HfTi3O8 (Cm), +2.4% biaxial strain in the (010) plane / r²SCAN+rVV10 / hole effective mass (harmonic mean over directions): 4.211 m₀